We ran rev-vdW-DF2 on the band of the antisymmetric Hf-Cl stretch of Cl bonded to Hf (the lower in wavenumber of 2 such; one mode per cell) at the reacting site after the step Hf-O-H* + HfCl4 → Hf-O-HfCl3* + HCl (earlier: HfCl4 binds at O-H and loses Cl as HCl, then H2O replaces the grafted group's Cl with OH, releasing HCl (three times)) on α-cristobalite SiO₂(101) with a single-silanol density of 4.9 nm⁻² (1.6 nm² per periodic cell) (remark: not checked against measurements; the product may have lower forms; less sure, as it couples to atoms that were held) and found that its absolute IR intensity A per cell (E-field perpendicular to the surface) is 0.1 km/mol.

When the band of the bend of SiH bonded to three Si (4 modes per cell) at the reacting site before the step Si2H5* → SiH* + SiH4(g) (at two bonded surface atoms (Si-Si2H5 and Si-H)) on otherwise H-covered Si(110) (1.3 nm² cell) is calculated with PBEsol (remark: not checked against measurements; rough, from few k-points), the IIR per cell (in-plane, x + y) is 1000 km/mol.